{"formula": "zinc-blende Si₀.₅Ge₀.₅", "sg": "F-43m", "case": "Au atom occupying a Si lattice site (Au_Si), an ordered alloy, charge 0, spin 1/2, about Cs symmetry, nucleus: Si with 4 Ge at 2.39 to 2.40 Å, 4.64 Å from the atom with the most spin, mean of 2 alike", "xc": "DD-PBE0 on HSE06 geometries", "remark": "not the lowest state that a search found; the ground state is unsure; sensitive to the k-mesh; rough, as it's sensitive to the k-mesh; the isotropic part lacks core polarization", "isotropic ²⁹Si hyperfine coupling a [MHz]": -11.3, "axial ²⁹Si hyperfine coupling b (A∥ = a + 2b) [MHz]": -2.61}
{"formula": "diamond cubic silicon", "sg": "Fd-3m", "case": "Ag–H complex (Ag_Si–Hᵢ), charge 0, spin 1, about C3v symmetry, nucleus: Si with 4 Si at 2.35 to 2.36 Å, 5.8 Å from the atom with the most spin, mean of 6 alike", "xc": "hybrid DFT (HSE06)", "remark": "not fully relaxed; the isotropic part lacks core polarization", "isotropic ²⁹Si hyperfine coupling a [MHz]": -3.97, "axial ²⁹Si hyperfine coupling b (A∥ = a + 2b) [MHz]": -1.01}
{"formula": "α-quartz silica", "sg": "P3₂21", "case": "Hf–Mg complex (Hf_Si–Mg_Si), charge -1, spin 1/2, about C1 symmetry, nucleus: Si with 4 O at 1.61 to 1.62 Å, 3.14 Å from the atom with the most spin", "xc": "DD-PBE0 on HSE06 geometries", "remark": "HSE06, which gave the structure, may spread the hole too far; the isotropic part lacks core polarization", "isotropic ²⁹Si hyperfine coupling a [MHz]": 0.29, "axial ²⁹Si hyperfine coupling b (A∥ = a + 2b) [MHz]": -0.46}
{"formula": "4H-silicon carbide", "sg": "P6₃mc", "case": "Ru interstitial (Ruᵢ), 4H polytype, charge -1, spin 1/2, about C1 symmetry, nucleus: Si with 4 C at 1.86 to 2.00 Å and 1 Ru at 2.29 Å, 2.29 Å from the atom with the most spin", "xc": "r²SCAN on HSE06 geometries", "remark": "the isotropic part lacks core polarization", "isotropic ²⁹Si hyperfine coupling a [MHz]": 13.0, "axial ²⁹Si hyperfine coupling b (A∥ = a + 2b) [MHz]": -0.60}
{"formula": "beta-Si3N4", "sg": "P63/m", "case": "interstitial Rh, charge 0, spin 1/2, about C1 symmetry, nucleus: Si with 4 N at 1.74 to 1.76 Å, 2.52 Å from the atom with the most spin", "xc": "PBEsol on HSE06 geometries", "remark": "the isotropic part lacks core polarization", "isotropic ²⁹Si hyperfine coupling a [MHz]": 5.89, "axial ²⁹Si hyperfine coupling b (A∥ = a + 2b) [MHz]": 0.29}
{"formula": "zircon-type hafnium silicate", "case": "La–H complex (La_Hf–Hᵢ), charge -1, spin 1/2, about C1 symmetry, nucleus: Si with 4 O at 1.62 to 1.64 Å, 1.87 Å from the atom with the most spin", "xc": "r²SCAN on HSE06 geometries", "remark": "this charge is never the stable one; the isotropic part lacks core polarization", "isotropic ²⁹Si hyperfine coupling a [MHz]": 28.7, "axial ²⁹Si hyperfine coupling b (A∥ = a + 2b) [MHz]": -1.32}